Computed values

* asymmetric 35.4° grain boundary (1 -4 1)/(-11 -4 5) (Σ27) in fcc Au: PBEsol + Landauer transport (remark: the same calculation in r2SCAN missed its lab check; a form of nearly equal energy has another resistance) resistance-area product 0.238 fΩ m², mean electron reflectivity seen from the (1 4̄ 1) grain 17.4 %, mean electron reflectivity seen from the (1̄1 4̄ 5) grain 17.1 %, G/A (Landauer) 0.7252 ×10¹⁵ S/m²
* the Ti-terminated rock-salt TiN(111) / C54 TiSi2(001) junction, listed from the bottom up, matched at 7:3 surface cells, strained by up to 2.3%, each crystal's close-packed rows turned from the last one's by 18°, with a the shortest axis and c the longest: r2SCAN + Landauer transport (remark: this method missed its lab check on sharp joins of pure metals; an idealized interface) resistance-area product 1.67 fΩ m², average reflected fraction of electrons incident from the lower TiN crystal 74.5 %, averaged electron reflection probability from the overlying TiSi₂ side 38.5 %, G/A (Landauer) 0.3379 ×10¹⁵ S/m²
* Σ55 (756)[11-2] symmetric tilt grain boundary in fcc Ir: PBEsol+SOC + Landauer transport (remark: the same calculation in r2SCAN missed its lab check) resistance-area product 0.509 fΩ m², 1 − T̄ (T̄ = mean electron transmission probability) 48.3 %, G/A (Landauer) 0.9484 ×10¹⁵ S/m²
* Σ39 (752)[-111] symmetric tilt grain boundary in bcc Nb: r2SCAN + Landauer transport (remark: this method missed its lab check) resistance-area product 0.582 fΩ m², 1 − T̄ (T̄ = mean electron transmission probability) 52.2 %, G/A (Landauer) 0.8969 ×10¹⁵ S/m²
* C11b WSi₂(110)/C11b WSi₂(110) interface containing 7.1 × 10¹⁴ Cl atoms/cm², bottom-up layer sequence, 0° between close-packed rows: r2SCAN + Landauer transport (remark: this method missed its lab check on sharp joins of pure metals; an idealized interface; sensitive to the cell, as the crystal has few channels) resistance-area product 12.3 fΩ m², 1 − T̄ (T̄ = mean electron transmission probability) 61.9 %, G/A (Landauer) 0.05018 ×10¹⁵ S/m²
* bcc Mo(110) / C2/m Al8Mo3(010) junction, listed bottom to top, common cell with 26:2 surface unit cells, peak strain 1.5%, successive crystals' close-packed directions rotated 16°: r2SCAN + Landauer transport (remark: this method missed its lab check on sharp joins of pure metals; an idealized interface; sensitive to the cell, as the crystal has few channels; it has moments that may be an artifact) resistance-area product 58.1 fΩ m², electron reflection coefficient R (mean), bottom Mo side incidence 99.0 %, averaged electron reflection probability from the overlying Al₈Mo₃ side 42.1 %, G/A (Landauer) 0.01214 ×10¹⁵ S/m²
* the Σ21 (541)[-111] symmetric tilt grain boundary in fcc Ag: LAK + Landauer transport (remark: the same calculation in r2SCAN missed its lab check) resistance-area product 0.0996 fΩ m², 1 − T̄ (T̄ = mean electron transmission probability) 8.22 %, G/A (Landauer) 0.8257 ×10¹⁵ S/m²
* Σ33 (554)[1-10] symmetric tilt grain boundary in bcc W: PBEsol+SOC + Landauer transport (remark: the same calculation in r2SCAN missed its lab check) resistance-area product 1.62 fΩ m², 1 − T̄ (T̄ = mean electron transmission probability) 56.2 %, G/A (Landauer) 0.3461 ×10¹⁵ S/m²
* junction of two Cu3Au-type Al₃Sc(111) electrodes separated by a layer of O with an areal density of 27.7 atoms nm⁻², bottom-to-top order, close-packed directions parallel, both leads aligned: LAK + Landauer transport (remark: the same calculation in r2SCAN missed its lab check on sharp joins of pure metals; an idealized interface; tunneling, so only an order of magnitude; a lower structure may exist) resistance-area product 325 fΩ m², 1 − T̄ (T̄ = mean electron transmission probability) 99.4 %, G/A (Landauer) 0.003059 ×10¹⁵ S/m²
* Σ59 (7-13)[11-2] symmetric tilt grain boundary in CsCl-type IrAl: r2SCAN + Landauer transport (remark: this method missed its lab check on pure metals' clean boundaries; may not be converged) resistance-area product 7.59 fΩ m², 1 − T̄ (T̄ = mean electron transmission probability) 70.4 %, G/A (Landauer) 0.09273 ×10¹⁵ S/m²
* symmetric tilt boundary on the (101̄4) plane of hcp osmium, rotation axis [12̄10]: r2SCAN + Landauer transport (remark: this method missed its lab check; may not be converged) resistance-area product 0.811 fΩ m², 1 − T̄ (T̄ = mean electron transmission probability) 54.7 %, G/A (Landauer) 0.6742 ×10¹⁵ S/m²
* Σ17(223) coincidence site lattice boundary between fcc rhodium grains tilted symmetrically about [11̄0]: r2SCAN + Landauer transport (remark: this method missed its lab check; may not be converged) resistance-area product 0.368 fΩ m², 1 − T̄ (T̄ = mean electron transmission probability) 45.3 %, G/A (Landauer) 1.232 ×10¹⁵ S/m²
* hcp Ru(0001) (bottom) / PtSi(010) in the MnP structure (top), listed bottom to top, common cell with 16:3 surface unit cells, peak strain 2.5%, successive crystals' close-packed directions rotated 8°: PBEsol + Landauer transport (remark: the same calculation in r2SCAN missed its lab check on sharp joins of pure metals; an idealized interface; a lower structure may exist) resistance-area product 2.25 fΩ m², electron reflection coefficient R (mean), bottom Ru side incidence 84.0 %, averaged electron reflection probability from the overlying PtSi side 36.7 %, G/A (Landauer) 0.2682 ×10¹⁵ S/m²
* Mo/Mo via interface, bcc (110) on both sides, with 12.5 N atoms/nm² at the interface, bottom-up layer sequence, 0° between close-packed rows: r2SCAN + Landauer transport (remark: this method missed its lab check on sharp joins of pure metals; an idealized interface) resistance-area product 1.26 fΩ m², 1 − T̄ (T̄ = mean electron transmission probability) 59.4 %, G/A (Landauer) 0.4705 ×10¹⁵ S/m²
* Σ49 (9-14)[11-2] symmetric tilt grain boundary in fcc Al: LAK + Landauer transport (remark: the same calculation in r2SCAN missed its lab check) resistance-area product 0.385 fΩ m², 1 − T̄ (T̄ = mean electron transmission probability) 34.9 %, G/A (Landauer) 0.9068 ×10¹⁵ S/m²
* Σ51 (1 1 10)[1-10] symmetric tilt grain boundary in bcc Ta: PBEsol+SOC + Landauer transport (remark: the same calculation in r2SCAN missed its lab check) resistance-area product 0.555 fΩ m², 1 − T̄ (T̄ = mean electron transmission probability) 50.0 %, G/A (Landauer) 0.9019 ×10¹⁵ S/m²
* asymmetric 43.2° grain boundary (5 -8 4)/(-10 -2 1) (Σ35) in fluorite NiSi2: PBEsol + Landauer transport (remark: the same calculation in r2SCAN missed its lab check on pure metals' clean boundaries; a form of nearly equal energy has another resistance) resistance-area product 3.91 fΩ m², mean electron reflectivity seen from the (5 8̄ 4) grain 70.7 %, mean electron reflectivity seen from the (1̄0 2̄ 1) grain 68.0 %, G/A (Landauer) 0.1775 ×10¹⁵ S/m²
* C11b MoSi₂(110)/C11b MoSi₂(110) interface containing 7.1 × 10¹⁴ N atoms/cm², bottom-up layer sequence, 0° between close-packed rows: r2SCAN + Landauer transport (remark: this method missed its lab check on sharp joins of pure metals; an idealized interface; sensitive to the cell, as the crystal has few channels) resistance-area product 16.8 fΩ m², 1 − T̄ (T̄ = mean electron transmission probability) 65.4 %, G/A (Landauer) 0.03906 ×10¹⁵ S/m²
* bcc-Mo(110)/fcc-Cu(111) interface at an interfacial O coverage of 45.2 atoms nm⁻², listed bottom to top, common cell with 11:14 surface unit cells, peak strain 1.7%, successive crystals' close-packed directions rotated 4°: LDA + Landauer transport (remark: the same calculation in r2SCAN missed its lab check on sharp joins of pure metals; an idealized interface; its magnetic state is unsure; a lower structure may exist) resistance-area product 10.7 fΩ m², electron reflection coefficient R (mean), bottom Mo side incidence 92.9 %, mean probability of electron backscattering into the upper Cu for incidence from that side 92.3 %, G/A (Landauer) 0.08625 ×10¹⁵ S/m²
* the hcp Ru(0001) / 7.2 F atoms per nm² / CsCl-type RuAl(110) junction, listed from the bottom up, matched at 15:8 surface cells, strained by up to 2%, close-packed rows parallel: PBEsol + Landauer transport (remark: the same calculation in r2SCAN missed its lab check on sharp joins of pure metals; an idealized interface; its magnetic state is unsure; a lower structure may exist) resistance-area product 1.88 fΩ m², electron reflection coefficient R (mean), bottom Ru side incidence 76.3 %, averaged electron reflection probability from the overlying RuAl side 71.2 %, G/A (Landauer) 0.3922 ×10¹⁵ S/m²
* the Σ7 (321)[-111] symmetric tilt grain boundary in rock-salt TaC: r2SCAN + Landauer transport (remark: this method missed its lab check on pure metals' clean boundaries; may not be converged) resistance-area product 1.45 fΩ m², 1 − T̄ (T̄ = mean electron transmission probability) 61.4 %, G/A (Landauer) 0.4252 ×10¹⁵ S/m²
* fcc Cu Σ11[11̄0](332) STGB: PBEsol + Landauer transport (remark: the same calculation in r2SCAN missed its lab check) resistance-area product 0.184 fΩ m², 1 − T̄ (T̄ = mean electron transmission probability) 17.1 %, G/A (Landauer) 0.9306 ×10¹⁵ S/m²
* MoSi₂–TiN–MoSi₂ sandwich (electrodes: C11b (110), interlayer: N-terminated NaCl-structure (111), 3 atomic planes), bottom/middle/top, surface cell ratio 3:7:3, ε_max = 0.8%, in-plane rotation of close-packed rows between adjacent crystals 19° (lower interface), 19° (upper interface): LAK + Landauer transport (remark: the same calculation in r2SCAN missed its lab check on sharp joins of pure metals; an idealized interface; sensitive to the cell, as the crystal has few channels) resistance-area product 23.6 fΩ m², 1 − T̄ (T̄ = mean electron transmission probability) 71.3 %, G/A (Landauer) 0.03021 ×10¹⁵ S/m²
* the fcc Al(111) / Si-terminated fluorite CoSi2(111) junction, listed from the bottom up, matched at 7:4 surface cells, strained by up to 0.3%, each crystal's close-packed rows turned from the last one's by 19°: PBEsol + Landauer transport (remark: the same calculation in r2SCAN missed its lab check on sharp joins of pure metals; an idealized interface) resistance-area product 1.60 fΩ m², electron reflection coefficient R (mean), bottom Al side incidence 73.0 %, averaged electron reflection probability from the overlying CoSi₂ side 53.1 %, G/A (Landauer) 0.3930 ×10¹⁵ S/m²